Compound	Symmetry	Case	Theory	Remark	Result	expt.
In<sub>3</sub>AsTe<sub>6</sub>	P-1	-	r2SCAN+rVV10	-	atomic volume 33.4 Å^3/atom	-
Nb<sub>3</sub>Si (001) surface	I-4	-	r²SCAN	-	vacuum work function 4.26 eV	-
Ca3WO6	P21/c	gap: G0W0, wavelength: 365, pitch: 164, height: 292	r2SCAN with the gap of G₀W₀@r2SCAN, with independent particles	-	n<sub>film</sub>(365 nm) 2.09; film extinction coefficient at 365 nm 0.00	-
Er<sub>3</sub>Ni<sub>2</sub>Ga<sub>4</sub>	C2/m	-	PBEsol	-	ω<sub>log</sub> 11.4 meV; clean-limit London penetration depth 82 nm; intrinsic coherence length ξ<sub>0</sub> 117 nm; superconducting gap variation over the Fermi surface 26 %; electron–phonon coupling constant times mean square phonon energy 120 meV²	-
Ti5Os	C2/m	-	r²SCAN	-	energy width of the hyperbolic regime 0.00 eV; CIELAB chroma C*<sub>ab</sub> 1; L* colour parameter 78; a* value -1; b* component in CIE L*a*b* color space 0.0; lowest principal plasma energy 2.76 eV	-
zinc-blende GaN	-	-	DD-r2SCANH with spin-orbit coupling	-	calculated band gap 3.53 eV	band gap 3.23 eV (zincblende, 298 K)
Ta<sub>2</sub>SnC	P6<sub>3</sub>/mmc	-	r²SCAN	-	compression modulus 187 GPa	-
La2SnTe	C2/c	temperature: 300, mass of: La, mass: 60.0	Boltzmann equation in the hybrid HSE06, with La's mass set to 60	without scattering by electrons; metallic, and in good metals electrons carry most of the heat; the lattice part leaves out scattering by electrons, so may be too high	average lattice thermal conductivity at 300 K from the Boltzmann transport equation (HSE06, mass of one element changed) 11.38 W/mK; lattice thermal conductivity along the most conductive direction at 300 K from the Boltzmann transport equation (HSE06, atomic mass of one element changed) 11.53 W/mK; lowest directional κ<sub>L</sub> at 300 K from the HSE06 phonon Boltzmann transport equation with one element's mass modified 11.17 W/mK; HSE06 BTE anisotropy factor of κ<sub>lat</sub> (max/min over directions) at T = 300 K with the mass of one atomic species changed 1.03; mean lattice thermal conductivity κ<sub>l</sub> at 300 K from HSE06 Boltzmann transport, with all elements monoisotopic and one assigned a different mass 11.86 W/mK; a-axis lattice thermal conductivity at 300 K (BTE, HSE06, atomic mass of one element modified) 11.53 W/mK	-
ErWC<sub>2</sub>	Pnma	-	r²SCAN	-	avg. imaginary dielectric constant from band-to-band transitions (800–2500 nm) 25.4; volume-normalized absorption cross-section of a small spherical particle in water, averaged over λ = 700–1350 nm 7.0 μm² per μm³; volume-normalized absorption cross-section of a small spherical particle in water, averaged over λ = 400–700 nm 13.4 μm² per μm³	-
CaFe<sub>3</sub>Ti<sub>4</sub>O<sub>12</sub>	Im-3	-	r2SCAN+U	-	compression modulus 217 GPa	-
Heusler ScPd2Sn	Fm-3m	-	r²SCAN	-	theoretical density 8.93 g/cc; energy above the lowest-energy combination of other phases -36 meV per atom; cohesive energy E<sub>c</sub> 4.74 eV/atom; DOS at the Fermi level 0.42 per eV per atom	-
TiRh<sub>2</sub>Be	Fm-3m	-	r²SCAN	-	theoretical density 8.58 g/cc; energy above the lowest-energy combination of other phases -80 meV per atom; cohesive energy E<sub>c</sub> 5.71 eV/atom; DOS at the Fermi level 0.08 per eV per atom	-